formula & system & functional & formation energy with respect to competing phases (PBEsol) [meV atom⁻¹] \\
\hline
cubic antiperovskite Ni$_3$MgC & compare: mixture & PBEsol against the same mixture & 45 \\